Calculated properties

[transition-state theory on rev-vdW-DF2//r²SCAN+rVV10] (0001) surface of β-Si3N4 with 6.0 OH and 6.0 NH groups per square nanometre, (cyclopentadienyl)trimethoxohafnium adsorbed, 1.50 nm² supercell, gas pressure 10 Pa (remark: not checked against measurements; the slab has a lower form): log10 of the equilibrium fractional coverage by the intact molecule at 250 °C, ignoring reactions = -8.5
[transition-state theory on optB88-vdW//r²SCAN+rVV10] bare (111) face of copper, HfCl4 adsorbed on a full inhibitor layer of diethyl sulfide (bound by Et2S → C4H9S* + ½ H2; 2.7 per nm²), 1.48 nm² supercell, gas pressure 10 Pa (remark: not checked against measurements; the inhibitors move aside, over an unknown barrier; with estimated vibrations): log10 of the equilibrium fractional coverage by the intact molecule at 250 °C, ignoring reactions = -5.2
[transition-state theory on r²SCAN+rVV10] (111)-oriented TiN terminated by a full monolayer of fluorine instead of the next plane of nitrogen, bis(cyclopentadienyl)ruthenium adsorbed, 0.93 nm² supercell, gas pressure 10 Pa (remark: not checked against measurements): log10 of the equilibrium fractional coverage by the intact molecule at 250 °C, ignoring reactions = -8.1
[transition-state theory on r²SCAN+rVV10] Co native oxide surface model: wurtzite CoO(0001), 5.7 OH/nm², all bridging, bis(ethylcyclopentadienyl)ruthenium adsorbed on a full inhibitor layer of butanethiol (bound by BuSH + OH* → C4H9S* + H2O; 5.7 per nm²), 1.40 nm² supercell, gas pressure 10 Pa (remark: not checked against measurements; with estimated vibrations): log10 of the equilibrium fractional coverage by the intact molecule at 250 °C, ignoring reactions = -10.2